formula  space group  functional  result
Mg$_{3}$MnN$_{3}$  P6$_{3}$/mmc, #194  r2SCAN shifted to the HSE06 gap  refractive index at long wavelengths 2.73; electronic permittivity 7.47; refractive index at 589 nm 2.54; birefringence at long wavelengths 0.725; birefringence at 589 nm 0.075; onset of direct absorption at 1 per μm 1.67 eV
C$_{10}$H$_{5}$ClO$_{3}$  P-1, #2  r2SCAN+rVV10 shifted to the HSE06 gap  refractive index at long wavelengths 1.83; electronic permittivity 3.36; refractive index at 589 nm 1.89; birefringence at long wavelengths 0.504; birefringence at 589 nm 0.568; Abbe number 19
Ba$_{3}$Sb$_{4}$  Fdd2, #43  r2SCAN+rVV10 shifted to the HSE06 gap  refractive index at long wavelengths 3.35; electronic permittivity 11.2; refractive index at 589 nm 3.11; birefringence at long wavelengths 0.480; birefringence at 589 nm 0.379; onset of direct absorption at 1 per μm 1.11 eV
BaSn$_{2}$F$_{6}$  C2/c, #15  r2SCAN shifted to the HSE06 gap  refractive index at long wavelengths 1.79; electronic permittivity 3.21; refractive index at 589 nm 1.85; birefringence at long wavelengths 0.137; birefringence at 589 nm 0.177; Abbe number 20
TiF$_{4}$  P-1, #2  r2SCAN+rVV10 shifted to the HSE06 gap  refractive index at long wavelengths 1.61; electronic permittivity 2.59; refractive index at 589 nm 1.63; birefringence at long wavelengths 0.079; birefringence at 589 nm 0.083; Abbe number 48
CaGd2Te4  P2/m  r2SCAN+rVV10 shifted to the HSE06 gap  refractive index at long wavelengths 2.77; electronic permittivity 7.68; refractive index at 589 nm 3.40; birefringence at long wavelengths 0.168; birefringence at 589 nm 0.486; onset of direct absorption at 1 per μm 2.08 eV
Co$_{2}$PaOsO$_{8}$  Cmmm, #65  r2SCAN+U shifted to the HSE06 gap  refractive index at long wavelengths 2.91; electronic permittivity 8.46; refractive index at 589 nm 3.72; birefringence at long wavelengths 0.600; birefringence at 589 nm 2.047; onset of direct absorption at 1 per μm 1.39 eV
CoMn(PO$_{4}$)$_{2}$  P1, #1  r2SCAN+U shifted to the HSE06 gap  refractive index at long wavelengths 1.97; electronic permittivity 3.88; refractive index at 589 nm 2.16; birefringence at long wavelengths 0.040; birefringence at 589 nm 0.128; onset of direct absorption at 1 per μm 2.22 eV
ordered Rb$_{0.8}$Li$_{0.2}$I  R-3m, #166  r2SCAN shifted to the HSE06 gap + spin-orbit coupling  refractive index at long wavelengths 1.75; electronic permittivity 3.07; refractive index at 589 nm 1.79; birefringence at long wavelengths 0.007; birefringence at 589 nm 0.007; Abbe number 25
YZnAsS  R-3m  r2SCAN shifted to the HSE06 gap  refractive index at long wavelengths 3.13; electronic permittivity 9.77; refractive index at 589 nm 3.65; birefringence at long wavelengths 0.165; birefringence at 589 nm 0.335; onset of direct absorption at 1 per μm 1.89 eV
BiBS$_{3}$O$_{12}$  C2/c, #15  r2SCAN shifted to the HSE06 gap + spin-orbit coupling  refractive index at long wavelengths 1.70; electronic permittivity 2.91; refractive index at 589 nm 1.73; birefringence at long wavelengths 0.032; birefringence at 589 nm 0.033; Abbe number 43
C$_{21}$H$_{15}$FO$_{2}$S  P2$_{1}$, #4  r2SCAN+rVV10 shifted to the HSE06 gap  refractive index at long wavelengths 1.90; electronic permittivity 3.61; refractive index at 589 nm 1.99; birefringence at long wavelengths 0.551; birefringence at 589 nm 0.697; Abbe number 11
GaO  Immm  r2SCAN shifted to the HSE06 gap  refractive index at long wavelengths 2.05; electronic permittivity 4.22; refractive index at 589 nm 2.13; birefringence at long wavelengths 0.120; birefringence at 589 nm 0.169; Abbe number 19
C$_{20}$H$_{14}$Cl$_{2}$  P2$_{1}$/c, #14  r2SCAN+rVV10 shifted to the HSE06 gap  refractive index at long wavelengths 1.97; electronic permittivity 3.88; refractive index at 589 nm 2.10; birefringence at long wavelengths 0.446; birefringence at 589 nm 0.546; Abbe number 8.8
MgCr$_{2}$HfS$_{6}$  R3, #146  r2SCAN shifted to the HSE06 gap  refractive index at long wavelengths 2.94; electronic permittivity 8.65; refractive index at 589 nm 3.70; birefringence at long wavelengths 0.074; birefringence at 589 nm 0.946; onset of direct absorption at 1 per μm 1.84 eV
SbNSe  P21/c  r2SCAN+rVV10 shifted to the HSE06 gap  refractive index at long wavelengths 2.46; electronic permittivity 6.05; refractive index at 589 nm 2.94; birefringence at long wavelengths 0.428; birefringence at 589 nm 0.941; onset of direct absorption at 1 per μm 2.16 eV
C3H5N13O2  C2/c  r2SCAN+rVV10 shifted to the HSE06 gap  refractive index at long wavelengths 1.79; electronic permittivity 3.20; refractive index at 589 nm 1.83; birefringence at long wavelengths 0.242; birefringence at 589 nm 0.266; Abbe number 26
Fr$_{3}$RbF$_{4}$  Cmmm, #65  r2SCAN shifted to the HSE06 gap + spin-orbit coupling  refractive index at long wavelengths 1.56; electronic permittivity 2.45; refractive index at 589 nm 1.58; birefringence at long wavelengths 0.003; birefringence at 589 nm 0.003; Abbe number 66
(NH4)2MnF6  P63mc  r2SCAN+U+rVV10 shifted to the HSE06 gap  refractive index at long wavelengths 1.57; electronic permittivity 2.46; refractive index at 589 nm 1.59; birefringence at long wavelengths 0.000; birefringence at 589 nm 0.000; Abbe number 44
Na(NH$_{3}$)$_{2}$NH$_{2}$  C222$_{1}$, #20  r2SCAN+rVV10 shifted to the HSE06 gap  refractive index at long wavelengths 1.57; electronic permittivity 2.46; refractive index at 589 nm 1.59; birefringence at long wavelengths 0.084; birefringence at 589 nm 0.101; Abbe number 37
Mn$_{3}$OF$_{6}$  P1, #1  r2SCAN+U shifted to the HSE06 gap  refractive index at long wavelengths 1.96; electronic permittivity 3.84; refractive index at 589 nm 2.14; birefringence at long wavelengths 0.186; birefringence at 589 nm 0.414; onset of direct absorption at 1 per μm 1.52 eV
Rb$_{2}$TiHF$_{7}$  P2$_{1}$/m, #11  r2SCAN shifted to the HSE06 gap  refractive index at long wavelengths 1.46; electronic permittivity 2.14; refractive index at 589 nm 1.47; birefringence at long wavelengths 0.029; birefringence at 589 nm 0.031; Abbe number 62
Ag$_{2}$SnSeS$_{2}$  Cmc2$_{1}$, #36  r2SCAN+rVV10 shifted to the HSE06 gap  refractive index at long wavelengths 2.80; electronic permittivity 7.81; refractive index at 589 nm 2.99; birefringence at long wavelengths 0.162; birefringence at 589 nm 0.221; onset of direct absorption at 1 per μm 1.07 eV
RbNa2CeBr6  R3  r2SCAN+U shifted to the HSE06 gap  refractive index at long wavelengths 1.61; electronic permittivity 2.59; refractive index at 589 nm 1.63; birefringence at long wavelengths 0.001; birefringence at 589 nm 0.001; Abbe number 50
K$_{2}$CuCoCl$_{6}$  P-1, #2  r2SCAN+U shifted to the HSE06 gap  refractive index at long wavelengths 1.91; electronic permittivity 3.64; refractive index at 589 nm 2.07; birefringence at long wavelengths 0.192; birefringence at 589 nm 0.347; onset of direct absorption at 1 per μm 2.50 eV
Fr$_{2}$NaGaF$_{6}$  R-3m, #166  r2SCAN shifted to the HSE06 gap  refractive index at long wavelengths 1.53; electronic permittivity 2.35; refractive index at 589 nm 1.54; birefringence at long wavelengths 0.000; birefringence at 589 nm 0.001; Abbe number 87
YbIrF$_{7}$  P2$_{1}$, #4  r2SCAN shifted to the HSE06 gap  refractive index at long wavelengths 1.85; electronic permittivity 3.43; refractive index at 589 nm 2.81; birefringence at long wavelengths 0.061; birefringence at 589 nm 0.560; onset of direct absorption at 1 per μm 2.17 eV
C$_{26}$H$_{24}$CoN$_{2}$O$_{12}$  P-1, #2  r2SCAN+rVV10 shifted to the HSE06 gap  refractive index at long wavelengths 1.71; electronic permittivity 2.92; refractive index at 589 nm 1.74; birefringence at long wavelengths 0.336; birefringence at 589 nm 0.379; Abbe number 26
AgCrHfS$_{4}$  P2/m, #10  r2SCAN shifted to the HSE06 gap  refractive index at long wavelengths 2.92; electronic permittivity 8.53; refractive index at 589 nm 3.52; birefringence at long wavelengths 0.209; birefringence at 589 nm 0.460; onset of direct absorption at 1 per μm 1.78 eV
RbMgFe$_{2}$Br$_{8}$  P1, #1  r2SCAN+U+rVV10 shifted to the HSE06 gap  refractive index at long wavelengths 1.91; electronic permittivity 3.64; refractive index at 589 nm 2.05; birefringence at long wavelengths 0.032; birefringence at 589 nm 0.088; onset of direct absorption at 1 per μm 2.29 eV
Sr$_{11}$Cd$_{6}$Sb$_{12}$  C2/m, #12  r2SCAN+rVV10 shifted to the HSE06 gap  refractive index at long wavelengths 3.36; electronic permittivity 11.3; refractive index at 589 nm 4.17; birefringence at long wavelengths 0.206; birefringence at 589 nm 0.206; onset of direct absorption at 1 per μm 0.99 eV
Ca$_{3}$MgBr$_{6}$Cl$_{2}$  C2/m, #12  r2SCAN+rVV10 shifted to the HSE06 gap  refractive index at long wavelengths 1.77; electronic permittivity 3.14; refractive index at 589 nm 1.80; birefringence at long wavelengths 0.024; birefringence at 589 nm 0.026; Abbe number 37